We ran GGA-PBEsol on AuCuSn2 [P-3m1] and found that its energy of formation is -0.15 eV/atom.
We ran LAK on Sn5Te4 [I4/mmm] (remark: doubtful: it includes the strain energy of another functional's geometry) and found that its energy of formation is 0.14 eV/atom.